monoclinic HfO2, Y dopant on a Hf site next to Cu in an interstitial position, defect charge of 0 by r2SCAN -> Bader atomic charge at a single Hf site (distance to defect centre: 3.0 Å) 2.58 e, Bader atomic charge at a single O site (distance to defect centre: 3.1 Å) -1.37 e, Bader atomic charge at a single O site (distance to defect centre: 3.2 Å) -1.29 e, Bader charge of one O atom 3.3 Å from the defect center (lower value of the 2 types at that distance) -1.36 e, Bader charge of one O atom 3.3 Å from the defect center (higher value of the 2 types at that distance) -1.30 e, average partial charge from Bader analysis of 2 oxygen atoms 3.7 Å away from the defect center -1.37 e